When a surface Zr atom (bonded to 6 O, and to Co of the adsorbate; 1.1 Å below the adsorbate-free surface's top heavy atom) beside intact adsorbed CoCp(CO)2 on clean (-111)-oriented monoclinic ZrO2 surface (θ = 0.75 nm⁻²) is calculated with r2SCAN ΔSCF on r2SCAN+rVV10 geometries (remark: its lab check passed, but had no case like this; its calibration, in a metal, may not carry over; less sure, as electrons probably drifted into a level that the hole pulls down; less sure for a transition metal in a compound), the core-level Zr 3d5/2 binding energy (from the vacuum level of the adsorbate-free surface, calibrated to one measured line) is 186.69 eV.